Simulation summary

When Rb2CdSnTe4 (I-42m) is calculated with PBEsol, with HSE06's band energies, the μ(m*_DOS/m0)^(3/2) for electrons is 19 cm² V⁻¹ s⁻¹ and the c-axis electron mobility is 85 cm² V⁻¹ s⁻¹.